First-principles data

[Zr(NO3)(OH)3(H2O)2] in water, octahedral, singlet, ligand bound by 1 O; ligand, in any protonation state: nitrate by B3LYP-D4/C-PCM with 12 explicit outer waters → mean bond length from Zr to the ligand's O 2.319 Å, mean bond length from Zr to hydroxide 1.989 Å, mean bond length from Zr to water 2.322 Å, number of hydrogen bonds donated to the outer waters 6, number of hydrogen bonds accepted from the outer waters 7
[Zr(O2)(OH)3(H2O)]⁻ anion in water, roughly trigonal prismatic, singlet, ligand bound by 2 O; ligand, in any protonation state: peroxide by B3LYP-D4/C-PCM with 12 explicit outer waters → mean bond length from Zr to the ligand's O 2.070 Å, mean bond length from Zr to hydroxide 2.079 Å, mean bond length from Zr to water 2.284 Å, number of hydrogen bonds donated to the outer waters 4, number of hydrogen bonds accepted from the outer waters 8